Calculated properties

rev-vdW-DF2 run on amorphous SiO2 with 4.1 OH per nm², band of the rock of CH3 bonded to N (the lower in wavenumber of 2 such; 3 modes per cell) at the reacting site after the step O-H* + SiMe3(NMe2) → O-SiMe2(NMe2)* + CH4, 1.5 nm² cell (remark: not checked against measurements; one small patch, and a learned potential made the glass; the product may have lower forms) finished: infrared intensity (per cell, field normal to the surface) = 67 km/mol
PBE0-D3(BJ)//ωB97X-D3(BJ) run on gaseous Ni(CO), name: carbonylnickel (remark: the double hybrid and the other functionals disagree) finished: adiabatic ionization energy = 7.32 eV
ωB97M-V//ωB97X-D3(BJ) run on gaseous SiH3I, name: iodosilane finished: change in the cation's energy on relaxing from the neutral's geometry = -0.24 eV
HSE06 run on silicon-I, substitutional Cu atom (CuSi), lowest-energy structure taken separately for each charge (remark: the spin is unsure) finished: relaxation volume (charge 0) = -3.1 Å³, slope of the formation energy with tensile biaxial strain in the (001) plane (charge 0, minimum over orientations) = -42 meV/%, slope of the formation energy with tensile biaxial strain in the (001) plane (charge 0, maximum over orientations) = 155 meV/%, slope of the formation energy with tensile strain under uniaxial stress along [110] (charge 0, minimum over orientations) = -20 meV/%, slope of the formation energy with tensile strain under uniaxial stress along [110] (charge 0, maximum over orientations) = 124 meV/%
transition-state theory on r2SCAN+rVV10 run on AlN(10-10), outermost Al atoms each bonded to one NH2, outermost N atoms each bonded to one H, reaction N-AlMe2* + NH3 + NH3 → N-AlMe(NH2)* + CH4 + NH3 (co-reactant's ligand exchange; following N-H* + AlMe3 → N-AlMe2* + CH4; the grafted Al is bonded to one N and one NH2 of the surface), 0.93 nm² supercell (remark: this method missed its lab check on barriers; a higher saddle may lie on the way) finished: log10 of the rate constant of crossing the barrier in s⁻¹ (from the adsorbed state, 100 °C) = -14.1, log10 of the rate constant of crossing the barrier in s⁻¹ (from the adsorbed state, 200 °C) = -8.8, log10 of the rate constant of crossing the barrier in s⁻¹ (from the adsorbed state, 300 °C) = -5.4, log10 of the rate constant of crossing the barrier in s⁻¹ (from the adsorbed state, 400 °C) = -3.0
PBEsol run on anatase TiO2 with 1 Ga for Ti and 1 Cl for O in 16 formula units, lowest arrangement found, stress-free, space group P1, the ideal anatase cell's axes a ≤ b (remark: not checked against measurements) finished: lattice constant a = 3.757 Å, lattice constant b = 3.803 Å, lattice constant c = 9.723 Å, volume per formula unit = 34.73 Å³, largest deviation of a cell angle from 90° = 0.4 degrees
PBEsol run on wurtzite-type GaN with zinc substituted on 16.7% and zirconium on 16.7% of the cation sites, (0001) thin film under 0% biaxial strain, one quasirandom Ga32Zn8Zr8N48 supercell (remark: not checked against measurements) finished: longitudinal sound speed along c at open circuit = 6.78 km/s
r2SCAN run on D513 Cu2Al3(11-20) with a flat, clean surface, surface cell area 142 Å² (remark: not checked against measurements) finished: fraction of reflected electrons that keep their in-plane wavevector = 1, fraction of electrons reflected into another band = 0.07
r2SCAN+rVV10//rev-vdW-DF2 run on ScCp3 adsorbed on Al/Sc-terminated Al3Sc(111) (remark: the same calculation in rev-vdW-DF2 missed its lab check) finished: adsorption energy (negative if bound) = -1.48 eV, formation energy (against Sc(s), CH4(g) and H2(g)) = 15.15 eV
r2SCAN+rVV10 run on Ru(EtCp)2 adsorbed on Ru(0001), with a quarter layer of O in hcp hollows (2×2), coverage 0.99 per nm², intact finished: shortest bond from adsorbate C to surface Ru = 2.34 Å, shortest bond from adsorbate H to surface Ru = 1.96 Å, largest change in C-H bond length on adsorption = 0.059 Å, largest change in Ru-C bond length on adsorption = 0.031 Å, largest change in C-C bond length on adsorption = 0.018 Å
ωB97M-V/SMD//B3LYP-D4 with no outer waters run on aqueous species Ru(C2H4NO2)(OH)(H2O)3⁺, octahedral, doublet, ligand bound by 1 amine N and 1 carboxyl O; ligand, in any protonation state: glycinate finished: HOMO energy = -9.193 eV, LUMO energy (may be a diffuse state) = -0.400 eV, continuum solvation energy = -438.5 kJ/mol, dipole moment (about the center of mass) = 18.75 D
HSE06 (relaxed in HSE06) run on one F atom replacing one O atom in amorphous Ga-Zn oxide (Ga:Zn atomic ratio 1:2), O site with d(O–Ga) = 1.87 Å and d(O–Zn) = 1.99, 2.20, 2.21 Å in the defect-free cell (remark: a learned potential made the glass; not checked against measurements; one site in one model) finished: transition level below conduction band (+1/-1) = 0.02 eV
r2SCAN ΔSCF on r2SCAN+rVV10 geometries run on β-Si3N4(0001) termination carrying 6.0 NH2 + 6.0 NH per nm², N atom (in C2H7NSi; bonded to 2 C and Si) of the adsorbed product of the step N-H* + N-SiH(NMe2)2* → (N)2SiH(NMe2)* + HNMe2 (earlier: SiH(NMe2)3 binds at N-H and loses NMe2 as HNMe2), adsorbate coverage of 0.67 per nm² (remark: its lab check passed, but had no case like this; the product may have lower forms) finished: core-level N 1s binding energy (from the vacuum level of the adsorbate-free surface, calibrated to one measured line) = 402.40 eV, core-level N 1s binding-energy shift (relative to the substrate's own line) = 1.98 eV, initial-state part of the N 1s shift (relative to the substrate's own line) = 1.26 eV, final-state (screening) part of the N 1s shift (relative to the substrate's own line) = 0.72 eV
HSE06 run on corundum (aluminum oxide), oxygen divacancy (VO–VO), charge +1, spin 1/2, about Ci symmetry, nucleus: O with 4 Al at 1.87 to 1.96 Å, 3.22 Å from the atom with the most spin, mean of 2 alike finished: isotropic ¹⁷O hyperfine coupling a = -14.7 MHz, axial ¹⁷O hyperfine coupling b (A∥ = a + 2b) = -2.92 MHz, quadrupole coupling eQVzz/h of ¹⁷O = 2.88 MHz, field-gradient asymmetry η = 0.27, net spin on the atom (in its Voronoi cell) = 0.023 electrons, net s spin on the atom (in its PAW sphere) = 0.002 electrons
harmonic transition-state theory on optB88-vdW//rev-vdW-DF2 run on Co(PF2)* → Co* + PF2* on the Al/Co-terminated (110) surface of CoAl (remark: the same calculation in rev-vdW-DF2 missed its lab check on barriers) finished: log10 of the forward rate constant in s⁻¹ (200 °C) = 11.3, log10 of the forward rate constant in s⁻¹ (300 °C) = 11.5, log10 of the forward rate constant in s⁻¹ (400 °C) = 11.7
ωB97M-V/SMD//B3LYP-D4 run on the aqueous cleavage of the Si-Si bond of Si(OH)-Si across the dimer of a nine-atom cage cut from Si(100) and capped with H (a cluster model of silicon) by HF2⁻, 3 further explicit waters, etchant at 1 mol/L, associative path (remark: this method missed its lab check) finished: Gibbs energy of the reactant complex relative to the separated reactants (25 °C) = 15.4 kJ/mol, Gibbs energy of the first transition state relative to the separated reactants (Si-F forms and 2 H transfers, 25 °C) = 49.8 kJ/mol, Gibbs energy of the first intermediate relative to the separated reactants (adduct, 25 °C) = 33.9 kJ/mol, Gibbs energy of the second transition state relative to the separated reactants (Si-Si breaks, 25 °C) = 39.4 kJ/mol, Gibbs energy of the second intermediate relative to the separated reactants (with the bond broken and a new group on the center, 25 °C) = 29.9 kJ/mol, Gibbs energy of the third transition state relative to the separated reactants (H transfer, 25 °C) = 42.5 kJ/mol